Sc5RuIr4 [P4/mmm] by DFT (r2SCAN) -> number of electrons in occupied 3d states per Sc atom 1.9, centre of gravity of the occupied Sc 3d states with respect to the Fermi energy -2.56 eV, number of electrons in occupied 4d states per Ru atom 7.6, centre of gravity of the occupied Ru 4d states with respect to the Fermi energy -1.88 eV, number of electrons in occupied 5d states per Ir atom 8.1, centre of gravity of the occupied Ir 5d states with respect to the Fermi energy -2.84 eV
La8Co2Ag3 [C2/m] by DFT (r2SCAN) -> number of electrons in occupied 4d states per Ag atom 9.7, centre of gravity of the occupied Ag 4d states with respect to the Fermi energy -5.20 eV
Cu3Si [Pmm2] by DFT (r2SCAN) -> number of electrons in occupied 3d states per Cu atom 9.7, centre of gravity of the occupied Cu 3d states with respect to the Fermi energy -3.66 eV, number of electrons in occupied 3p states per Si atom 3.3, centre of gravity of the occupied Si 3p states with respect to the Fermi energy -5.04 eV
rhombohedral Sc₄Ni₂RuIn [R3̄m, #166] by DFT (r2SCAN) -> number of electrons in occupied 5s states per In atom 1.3, centre of gravity of the occupied In 5s states with respect to the Fermi energy -6.13 eV, number of electrons in occupied 5p states per In atom 2.8, centre of gravity of the occupied In 5p states with respect to the Fermi energy -2.29 eV
orthorhombic La₃Zn₃Si₂ [Cmcm, #63] by DFT (r2SCAN) -> number of electrons in occupied 5d states per La atom 2.4, centre of gravity of the occupied La 5d states with respect to the Fermi energy -1.77 eV, number of electrons in occupied 4f states per La atom 0.1, centre of gravity of the occupied La 4f states with respect to the Fermi energy -1.47 eV, number of electrons in occupied 3d states per Zn atom 9.9, centre of gravity of the occupied Zn 3d states with respect to the Fermi energy -7.27 eV
monoclinic K₂CoCl₂F₂ [C2/m, #12] by r2SCAN+U -> number of electrons in occupied 2p states per F atom 5.8, mean energy of the filled fluorine 2p states measured from the valence band edge -2.89 eV
orthorhombic BaIn₂GaSn [Imm2, #44] by DFT (r2SCAN) -> number of electrons in occupied 5p states per Sn atom 2.9, centre of gravity of the occupied Sn 5p states with respect to the Fermi energy -2.96 eV
orthorhombic CuAgIn [Ima2, #46] by DFT (r2SCAN) -> number of electrons in occupied 5p states per In atom 2.5, centre of gravity of the occupied In 5p states with respect to the Fermi energy -3.60 eV
hexagonal Mg₃Ni₂PtIn₃ [P6̄2m, #189] by DFT (r2SCAN) -> number of electrons in occupied 5p states per In atom 2.7, centre of gravity of the occupied In 5p states with respect to the Fermi energy -3.26 eV
calomel (HgCl) by r2SCAN+rVV10 -> number of electrons in occupied 5d states per Hg atom 9.9, mean energy of the filled mercury 5d states measured from the valence band edge -5.32 eV, number of electrons in occupied 3p states per Cl atom 5.7, mean energy of the filled chlorine 3p states measured from the valence band edge -2.20 eV
rhombohedral Cs₄BaSn₃Se₉ [R3, #146] by r2SCAN+rVV10 -> number of electrons in occupied 5p states per Cs atom 6.0, mean energy of the filled cesium 5p states measured from the valence band edge -7.81 eV, number of electrons in occupied 5p states per Ba atom 6.0, mean energy of the filled barium 5p states measured from the valence band edge -11.89 eV, number of electrons in occupied 5s states per Sn atom 1.2, mean energy of the filled tin 5s states measured from the valence band edge -7.51 eV
orthorhombic Rb₂FeF₅ [Pnma, #62] by r2SCAN+U -> number of electrons in occupied 4p states per Rb atom 6.0, mean energy of the filled rubidium 4p states measured from the valence band edge -7.44 eV, number of electrons in occupied 3d states per Fe atom 5.5, mean energy of the filled iron 3d states measured from the valence band edge -4.91 eV, number of electrons in occupied 2p states per F atom 5.7, mean energy of the filled fluorine 2p states measured from the valence band edge -1.88 eV
hexagonal CaPd₂Al [P6₃/mmc, #194] by DFT (r2SCAN) -> number of electrons in occupied 4d states per Pd atom 9.5, centre of gravity of the occupied Pd 4d states with respect to the Fermi energy -3.27 eV, number of electrons in occupied 3p states per Al atom 2.2, centre of gravity of the occupied Al 3p states with respect to the Fermi energy -3.00 eV
Sc5As2S [Pnma] by DFT (r2SCAN) -> number of electrons in occupied 3d states per Sc atom 2.0, centre of gravity of the occupied Sc 3d states with respect to the Fermi energy -1.99 eV, number of electrons in occupied 4s states per As atom 1.6, centre of gravity of the occupied As 4s states with respect to the Fermi energy -11.72 eV, number of electrons in occupied 4p states per As atom 4.1, centre of gravity of the occupied As 4p states with respect to the Fermi energy -3.69 eV
tetragonal RbF₂ [I4/mmm, #139] by DFT (r2SCAN) -> number of electrons in occupied 4p states per Rb atom 6.0, mean energy of the filled rubidium 4p states measured from the valence band edge -6.51 eV, number of electrons in occupied 2p states per F atom 5.4, mean energy of the filled fluorine 2p states measured from the valence band edge -0.92 eV
CaMgAu2 [R-3m] by DFT (r2SCAN) -> number of electrons in occupied 5d states per Au atom 9.8, centre of gravity of the occupied Au 5d states with respect to the Fermi energy -4.86 eV
monoclinic Sc₃Zn₇Ga₄ [C2/m, #12] by DFT (r2SCAN) -> number of electrons in occupied 4p states per Ga atom 3.2, centre of gravity of the occupied Ga 4p states with respect to the Fermi energy -3.17 eV
orthorhombic Na₅IO₄Cl₂ [Amm2, #38] by DFT (r2SCAN) -> number of electrons in occupied 5p states per I atom 2.3, mean energy of the filled iodine 5p states measured from the valence band edge -5.18 eV, number of electrons in occupied 3p states per Cl atom 5.8, mean energy of the filled chlorine 3p states measured from the valence band edge -1.99 eV, number of electrons in occupied 2p states per O atom 5.1, mean energy of the filled oxygen 2p states measured from the valence band edge -1.99 eV
triclinic C₁₁H₁₁NO₅Zn [P1̄, #2] by r2SCAN+rVV10 -> number of electrons in occupied 2p states per N atom 2.8, mean energy of the filled nitrogen 2p states measured from the valence band edge -4.54 eV, number of electrons in occupied 1s states per H atom 0.7, mean energy of the filled hydrogen 1s states measured from the valence band edge -5.27 eV, number of electrons in occupied 3d states per Zn atom 9.9, mean energy of the filled zinc 3d states measured from the valence band edge -4.29 eV
orthorhombic Hg₂TeO₃ [Pma2, #28] by r2SCAN+rVV10 -> number of electrons in occupied 5d states per Hg atom 9.9, mean energy of the filled mercury 5d states measured from the valence band edge -5.56 eV, number of electrons in occupied 5s states per Te atom 1.3, mean energy of the filled tellurium 5s states measured from the valence band edge -8.42 eV, number of electrons in occupied 5p states per Te atom 1.9, mean energy of the filled tellurium 5p states measured from the valence band edge -4.28 eV
trigonal Mg₆Rh₂Cu [P3̄m1, #164] by DFT (r2SCAN) -> number of electrons in occupied 4d states per Rh atom 9.0, centre of gravity of the occupied Rh 4d states with respect to the Fermi energy -2.13 eV, number of electrons in occupied 3d states per Cu atom 9.9, centre of gravity of the occupied Cu 3d states with respect to the Fermi energy -3.30 eV
orthorhombic La₂CuAlSe₅ [Cmc2₁, #36] by DFT (r2SCAN) -> number of electrons in occupied 4p states per Se atom 4.6, mean energy of the filled selenium 4p states measured from the valence band edge -2.72 eV
orthorhombic Ba₂Sb₂O₇ [Imma, #74] by DFT (r2SCAN) -> number of electrons in occupied 5p states per Ba atom 5.9, mean energy of the filled barium 5p states measured from the valence band edge -10.24 eV, number of electrons in occupied 5s states per Sb atom 0.7, mean energy of the filled antimony 5s states measured from the valence band edge -7.95 eV, number of electrons in occupied 5p states per Sb atom 1.1, mean energy of the filled antimony 5p states measured from the valence band edge -4.52 eV
monoclinic InGaCl₃ [P2₁/c, #14] by r2SCAN+rVV10 -> number of electrons in occupied 5s states per In atom 1.9, mean energy of the filled indium 5s states measured from the valence band edge -1.88 eV, number of electrons in occupied 5p states per In atom 0.7, number of electrons in occupied 4s states per Ga atom 1.0, mean energy of the filled gallium 4s states measured from the valence band edge -6.74 eV, number of electrons in occupied 4p states per Ga atom 1.6
CsBeH3 [C2/m] by DFT (r2SCAN) -> number of electrons in occupied 5p states per Cs atom 5.9, mean energy of the filled cesium 5p states measured from the valence band edge -7.14 eV, number of electrons in occupied 1s states per H atom 1.2, mean energy of the filled hydrogen 1s states measured from the valence band edge -1.55 eV
monoclinic Sr₂Co(PO₄)₂ [P2₁/c, #14] by r2SCAN+U -> number of electrons in occupied 3d states per Co atom 7.2, mean energy of the filled cobalt 3d states measured from the valence band edge -2.27 eV, number of electrons in occupied 3p states per P atom 1.0, mean energy of the filled phosphorus 3p states measured from the valence band edge -5.34 eV, number of electrons in occupied 2p states per O atom 5.1, mean energy of the filled oxygen 2p states measured from the valence band edge -3.10 eV
triclinic Ag₂AlTeSe₄ [P1, #1] by r2SCAN+rVV10 -> number of electrons in occupied 4d states per Ag atom 9.8, centre of gravity of the occupied Ag 4d states with respect to the Fermi energy -3.80 eV, number of electrons in occupied 3p states per Al atom 1.7, number of electrons in occupied 5s states per Te atom 1.9, centre of gravity of the occupied Te 5s states with respect to the Fermi energy -11.30 eV, number of electrons in occupied 5p states per Te atom 3.6
orthorhombic CaLa₂NpN₄ [Fmm2, #42] by DFT (r2SCAN) -> number of electrons in occupied 5d states per La atom 1.4, mean energy of the filled lanthanum 5d states measured from the valence band edge -2.72 eV, number of electrons in occupied 4f states per La atom 0.2, mean energy of the filled lanthanum 4f states measured from the valence band edge -2.23 eV, number of electrons in occupied 6d states per Np atom 1.8, mean energy of the filled neptunium 6d states measured from the valence band edge -2.85 eV
MoCrC [P21/c] by DFT (r2SCAN) -> number of electrons in occupied 4d states per Mo atom 5.1, centre of gravity of the occupied Mo 4d states with respect to the Fermi energy -3.32 eV, number of electrons in occupied 3d states per Cr atom 5.0, centre of gravity of the occupied Cr 3d states with respect to the Fermi energy -2.41 eV, number of electrons in occupied 2p states per C atom 3.3, centre of gravity of the occupied C 2p states with respect to the Fermi energy -5.01 eV
cubic SmPt₄In [F4̄3m, #216] by DFT (r2SCAN) -> number of electrons in occupied 5d states per Sm atom 2.2, centre of gravity of the occupied Sm 5d states with respect to the Fermi energy -3.54 eV, number of electrons in occupied 5d states per Pt atom 9.0, centre of gravity of the occupied Pt 5d states with respect to the Fermi energy -3.50 eV, number of electrons in occupied 5s states per In atom 1.3, centre of gravity of the occupied In 5s states with respect to the Fermi energy -5.57 eV
triclinic Li₄ReO₅ [P1̄, #2] by DFT (r2SCAN) -> number of electrons in occupied 5d states per Re atom 4.1, mean energy of the filled rhenium 5d states measured from the valence band edge -6.27 eV, number of electrons in occupied 2p states per O atom 5.1, mean energy of the filled oxygen 2p states measured from the valence band edge -4.54 eV
HfCu9In2 [R-3m] by DFT (r2SCAN) -> number of electrons in occupied 5p states per In atom 2.6, centre of gravity of the occupied In 5p states with respect to the Fermi energy -3.82 eV